Computed values

- Hf$_3$InP [Cmcm]: PBEsol cell volume per atom 20.2 Å^3/atom
- Cs$_4$K$_3$RbCd$_8$Sb$_4$As$_4$ [P1]: r²SCAN cell volume per atom 33.1 Å^3/atom
- BaCuCoF6 [C2], neutral Cu interstitial, 27-atom cell: r²SCAN maximum host-atom displacement 0.827 Å
- Zr$_4$GaPN$_2$ [P$\bar{6}$m2], point defect Ga$_{\mathrm{N}}$ (q = 0), 32-atom supercell, elemental reference states: HSE06 (remark: doubtful: it includes the strain energy of another functional's geometry) formation energy 5.03 eV
- Sc$_2$IrBiO$_8$ [Cmmm], point defect V$_{\mathrm{O}}$ (q = 0) (next to 1 Bi, 1 Ir and 1 Sc), 24-atom supercell, elemental reference states: r2SCAN+rVV10 (remark: not the ground state) formation energy 2.98 eV
- MgTaIr2 [P4/mmm], (110) surface, 6.3 Å film: PET-OMAD-S (machine-learned potential) surface energy per unit area 2.37 J/m^2
- Ge$_2$SeTe [R3m]: HSE06 cell volume per atom 25.3 Å^3/atom
- (010)-oriented Pb$_4$SnSe$_2$Te$_3$ surface [Imm2], 6.3 Å thin film: r²SCAN E$_{vac}$ − E$_{CBM}$ 3.12 eV
- CoB [Pnma]: PBEsol θ$_D$ from the mean sound velocity 780.1 K; vs observed: Debye temperature = 696 K (calorimetric, low-temperature specific heat)
- Ba$_2$SrPd$_9$ [C2/m], point defect V$_{\mathrm{Pd}}$ (q = 0) (site 1 of 3), 36-atom supercell, elemental reference states: rev-vdW-DF2 (remark: doubtful: it includes the strain energy of another functional's geometry) formation energy 1.24 eV
- HfZrPtSe6 [Cm], Cr substituting for Pt, 25% Cr: MS-B86bl (remark: doubtful: the moment doesn't fit the electron count, so bands are partly filled on this k-mesh) total spin magnetic moment of the cell 2.842 μ_B, largest atomic spin magnetic moment 2.930 μ_B
- (010)-oriented SrS$_3$ surface [Aea2], 12.1 Å thin film: PBEsol E$_{vac}$ − E$_{CBM}$ 3.71 eV